DFT results

At the CCSD(T)//PBE0-D3(BJ) level, the gas-phase reaction ReO3F → ReO3 + F shows a bond dissociation enthalpy, ΔH_298 of 516.2 kJ mol⁻¹.
According to PBE0-D3(BJ), the gas-phase reaction RuH2(PF3)4 → RuH(PF3)4 + H (remark: not checked against measurements) has a bond dissociation enthalpy, ΔH_298 of 302.9 kJ mol⁻¹ and a ΔS(298 K, 1 bar) for the reaction of 110 J/(mol K).
According to ωB97M-V//PBE0-D3(BJ), the gas-phase reaction BMe2(NEtMe) → BMe2 + NEtMe (remark: not checked against measurements) has a bond dissociation enthalpy, ΔH_298 of 517.4 kJ mol⁻¹, a ΔG_rxn at 298 K and 1 bar of 458 kJ mol⁻¹, a ΔG_rxn at 500 K and 1 bar of 416 kJ mol⁻¹ and a ΔG_rxn at 700 K and 1 bar of 375 kJ mol⁻¹.
According to ωB97M-V//PBE0-D3(BJ), the gas-phase reaction Y(OH)3 → Y(OH)2 + OH (remark: not checked against measurements) has a bond dissociation enthalpy, ΔH_298 of 522.3 kJ mol⁻¹, a ΔG_rxn at 298 K and 1 bar of 478 kJ mol⁻¹, a ΔG_rxn at 500 K and 1 bar of 448 kJ mol⁻¹ and a ΔG_rxn at 700 K and 1 bar of 418 kJ mol⁻¹.
At the ωB97M-V//PBE0-D3(BJ) level, the gas-phase reaction Si2Cl6 → SiCl3 + SiCl3 shows a bond dissociation enthalpy, ΔH_298 of 325.2 kJ mol⁻¹, a ΔG_rxn at 298 K and 1 bar of 267 kJ mol⁻¹, a ΔG_rxn at 500 K and 1 bar of 225 kJ mol⁻¹ and a ΔG_rxn at 700 K and 1 bar of 183 kJ mol⁻¹.
At the ωB97M(2)//PBE0-D3(BJ) level, the gas-phase reaction AlH2Me → AlHMe + H (remark: not checked against measurements) shows a bond dissociation enthalpy, ΔH_298 of 357.4 kJ mol⁻¹.
At the r2SCAN-D4//PBE0-D3(BJ) level, the gas-phase reaction ZnH(SiMe3) → ZnH + SiMe3 shows a bond dissociation enthalpy, ΔH_298 of 261.2 kJ mol⁻¹.
According to PBE0-D3(BJ), the gas-phase reaction GaBr3(C2H4) → GaBr3 + C2H4 (remark: this method missed its lab check; a ligand is only loosely held) has a bond dissociation enthalpy, ΔH_298 of 40.4 kJ mol⁻¹ and a ΔS(298 K, 1 bar) for the reaction of 132 J/(mol K).
At the ωB97M-V//PBE0-D3(BJ) in PySCF level, the gas-phase reaction TaCl → Ta + Cl (remark: spin-orbit coupling is treated only roughly; a ground state's spin is unsure; the program warned about an electronic state) shows a bond dissociation enthalpy, ΔH_298 of 395.4 kJ mol⁻¹.
According to ωB97M(2)//PBE0-D3(BJ), the gas-phase reaction ZrF4(NH2Me) → ZrF4 + MeNH2 (remark: not checked against measurements) has a bond dissociation enthalpy, ΔH_298 of 105.4 kJ mol⁻¹.
At the r2SCAN-D4//PBE0-D3(BJ) level, the gas-phase reaction SnCl3(OCH2CF3) → SnCl3 + OCH2CF3 (remark: not checked against measurements) shows a bond dissociation enthalpy, ΔH_298 of 281.8 kJ mol⁻¹.
According to ωB97M(2)//PBE0-D3(BJ), the gas-phase reaction Rh(thd)(cod) → Rh(cod) + thd (cod: 1,5-cyclooctadiene, thd: 2,2,6,6-tetramethyl-3,5-heptanedionato) (remark: not checked against measurements) has a bond dissociation enthalpy, ΔH_298 of 459.5 kJ mol⁻¹.
According to r2SCAN-D4//PBE0-D3(BJ), the gas-phase reaction TiCl3I → TiCl2I + Cl has a bond dissociation enthalpy, ΔH_298 of 404.9 kJ mol⁻¹.
At the r2SCAN-D4//PBE0-D3(BJ) level, the gas-phase reaction PtI4 → PtI3 + I (remark: not checked against measurements; the program warned about an electronic state; a species has a lower, rearranged form) shows a bond dissociation enthalpy, ΔH_298 of 145.3 kJ mol⁻¹.
According to ωB97M(2)//PBE0-D3(BJ), the gas-phase reaction Pd(hfac)2 → Pd(hfac) + hfac (hfac: hexafluoroacetylacetonato) (remark: not checked against measurements; the functionals disagree widely) has a bond dissociation enthalpy, ΔH_298 of 360.3 kJ mol⁻¹.
According to r2SCAN-D4//PBE0-D3(BJ), the gas-phase reaction PBr2 → PBr + Br has a bond dissociation enthalpy, ΔH_298 of 268.9 kJ mol⁻¹.
According to ωB97M-V//PBE0-D3(BJ), the gas-phase reaction SiMe3(NEtMe) → SiMe2(NEtMe) + Me has a bond dissociation enthalpy, ΔH_298 of 387.2 kJ mol⁻¹, a ΔG_rxn at 298 K and 1 bar of 338 kJ mol⁻¹, a ΔG_rxn at 500 K and 1 bar of 304 kJ mol⁻¹ and a ΔG_rxn at 700 K and 1 bar of 270 kJ mol⁻¹.
At the r2SCAN-D4//PBE0-D3(BJ) level, the gas-phase reaction BCl3(NHMe2) → BCl3 + HNMe2 (remark: this method missed its lab check) shows a bond dissociation enthalpy, ΔH_298 of 127.7 kJ mol⁻¹.
At the ωB97M-V//PBE0-D3(BJ) level, the gas-phase reaction ZrPhCl3 → ZrCl3 + Ph (remark: not checked against measurements) shows a bond dissociation enthalpy, ΔH_298 of 331.2 kJ mol⁻¹, a ΔG_rxn at 298 K and 1 bar of 282 kJ mol⁻¹, a ΔG_rxn at 500 K and 1 bar of 246 kJ mol⁻¹ and a ΔG_rxn at 700 K and 1 bar of 211 kJ mol⁻¹.
At the CCSD(T)//PBE0-D3(BJ) level, the gas-phase reaction NbCl5(NH3) → NbCl5 + NH3 (remark: not checked against measurements) shows a bond dissociation enthalpy, ΔH_298 of 107.2 kJ mol⁻¹.
According to PBE0-D3(BJ), the gas-phase reaction Ta(NtBu)(OH)3 → Ta(NtBu)(OH)2 + OH (remark: not checked against measurements) has a bond dissociation enthalpy, ΔH_298 of 511.3 kJ mol⁻¹ and a ΔS(298 K, 1 bar) for the reaction of 191 J/(mol K).
At the ωB97M(2)//PBE0-D3(BJ) level, the gas-phase reaction SbH2(NiPr2) → SbH2 + NiPr2 (remark: not checked against measurements) shows a bond dissociation enthalpy, ΔH_298 of 203.0 kJ mol⁻¹.
According to ωB97M-V//PBE0-D3(BJ), the gas-phase reaction ZnH → Zn + H has a bond dissociation enthalpy, ΔH_298 of 92.0 kJ mol⁻¹, a ΔG_rxn at 298 K and 1 bar of 71 kJ mol⁻¹, a ΔG_rxn at 500 K and 1 bar of 55 kJ mol⁻¹ and a ΔG_rxn at 700 K and 1 bar of 40 kJ mol⁻¹.
At the CCSD(T)//PBE0-D3(BJ) level, the gas-phase reaction Zn(Me-amd)2 → Zn(Me-amd) + Me-amd (Me-amd: N,N'-dimethylacetamidinato) (remark: not checked against measurements; the program warned about an electronic state) shows a bond dissociation enthalpy, ΔH_298 of 396.6 kJ mol⁻¹.
According to ωB97M(2)//PBE0-D3(BJ), the gas-phase reaction RhCp(CO)(PEt3) → RhCp(PEt3) + CO (remark: not checked against measurements; a ground state's spin is unsure) has a bond dissociation enthalpy, ΔH_298 of 246.7 kJ mol⁻¹.
According to r2SCAN-D4//PBE0-D3(BJ), the gas-phase reaction InMe3(CO) → InMe3 + CO (remark: this method missed its lab check) has a bond dissociation enthalpy, ΔH_298 of 18.8 kJ mol⁻¹.
According to ωB97M-V//PBE0-D3(BJ), the gas-phase reaction MoCpMe(CO)3 → MoCpMe(CO)2 + CO (remark: this method missed its lab check) has a bond dissociation enthalpy, ΔH_298 of 144.1 kJ mol⁻¹, a ΔG_rxn at 298 K and 1 bar of 96 kJ mol⁻¹, a ΔG_rxn at 500 K and 1 bar of 63 kJ mol⁻¹ and a ΔG_rxn at 700 K and 1 bar of 30 kJ mol⁻¹.
At the r2SCAN-D4//PBE0-D3(BJ) level, the gas-phase reaction Ta(NMe2) → Ta + NMe2 (remark: not checked against measurements; spin-orbit coupling is treated only roughly) shows a bond dissociation enthalpy, ΔH_298 of 321.0 kJ mol⁻¹.
According to r2SCAN-D4//PBE0-D3(BJ), the gas-phase reaction BiHCl2 → BiCl2 + H (remark: not checked against measurements) has a bond dissociation enthalpy, ΔH_298 of 217.6 kJ mol⁻¹.
According to PBE0-D3(BJ), the gas-phase reaction SiCpCl3 → SiCpCl2 + Cl has a bond dissociation enthalpy, ΔH_298 of 452.1 kJ mol⁻¹ and a ΔS(298 K, 1 bar) for the reaction of 145 J/(mol K).
According to r2SCAN-D4//PBE0-D3(BJ), the gas-phase reaction SiH3(nBu) → SiH3 + nBu has a bond dissociation enthalpy, ΔH_298 of 323.1 kJ mol⁻¹.
At the ωB97M-V//PBE0-D3(BJ) level, the gas-phase reaction WCl2(NMe2)4 → WCl2(NMe2)3 + NMe2 (remark: not checked against measurements) shows a bond dissociation enthalpy, ΔH_298 of 169.9 kJ mol⁻¹, a ΔG_rxn at 298 K and 1 bar of 108 kJ mol⁻¹, a ΔG_rxn at 500 K and 1 bar of 67 kJ mol⁻¹ and a ΔG_rxn at 700 K and 1 bar of 28 kJ mol⁻¹.